Calculated properties

With r2SCAN molecular dynamics, we obtain for one impact of a neutral 25 eV Xe atom on initially clean buckled-dimer Si(100)-p(2×2) with 10.2 Cl atoms added per nm² (incident along the normal, on a line that passes 1.55 Å from Cl 0.7 Å below the top and 1.81 Å from Cl 1.9 Å below the top, slab at 0 K, depths below the host's highest atom, negative above it) (remark: one trajectory, not a mean) a kinetic energy of the slab (at 74.1 fs) of 6.88 eV, a kinetic energy of the slab (at 159.6 fs) of 6.39 eV, a kinetic energy of the slab (at 321.6 fs) of 6.94 eV, a kinetic energy of the slab (at 474.6 fs) of 6.51 eV, a kinetic energy of the slab (at 582.6 fs) of 5.17 eV and a kinetic energy of the slab (at 624.6 fs) of 4.95 eV.